DFT results

Compound, Symmetry, Theory, Calculated largest gap near EF [eV], Calculated HOMO-LUMO gap [eV]
Cs2NaCoF6, #166, r²SCAN+rVV10, 1.835, 0.942